Simulation summary

Task: estimate the vdW-DF3-opt1 result for the hexagonal Zr3IrRh2Zn3(10-10) surface (P-62m, no. 189) (t_film = 18.8 Å).
Answer: workfunction 4.09 eV

Task: estimate the DFT-PBEsol result for hexagonal Zr2PdAl3 (P63/mmc, no. 194).
Answer: bulk modulus K 133 GPa

Q: What does HSE12 give for tetragonal EuRu2Si2 (I4/mmm, no. 139)?
A: The calculated VBM–CBM gap is 0.00 eV.

Q: What does DFT-PBEsol give for Al substituting for Mn in MnGa4 (Im-3m) (1 in 8) (remark: doubtful)?
A: The net spin magnetic moment per cell is 0.803 μB.

Task: estimate the SCAN result for a neutral Sb-on-Bi antisite in tetragonal Ca4Bi2Sb (I-42d, no. 122) (28-atom simulation cell).
Answer: density of states within about 0.4 eV of the Fermi energy 0.571 states/eV per atom

Task: estimate the DFT-r2SCAN result for hexagonal Sc8Se (P-62m, no. 189).
Answer: density of states within about 0.4 eV of the Fermi energy 1.042 states/eV per atom

Q: What does HSEsol give for Pb substituting for K in RbKZnGe (Amm2) (1 in 8) (remark: doubtful)?
A: The calculated highest occupied to lowest unoccupied eigenvalue gap is 0.192 eV and the net spin magnetic moment per cell is 1 μB.

Task: estimate the DFT-r2SCAN result for monoclinic Ca2PtSi (P21/m, no. 11).
Answer: enthalpy of formation -0.86 eV/atom

Task: estimate the DFT-r2SCAN result for the (010) surface of La3Ga3Ge (Imm2) (4.4 Å film).
Answer: workfunction 3.07 eV

Q: What does DFT-r2SCAN give for tetragonal TmZnSn2 (P4/nmm, no. 129)?
A: The atomic volume is 23.2 Å3/atom.

Task: estimate the DFT-PBEsol result for tetragonal Ti2Ir (I4/mmm, no. 139) (remark: without LO-TO splitting).
Answer: highest optical phonon frequency at Γ 360 cm-1

Q: What does DFT-PBEsol give for the (11-20) surface of Co2AgAl (P3m1) (8.1 Å film)?
A: The surface energy γ is 1.52 J/m².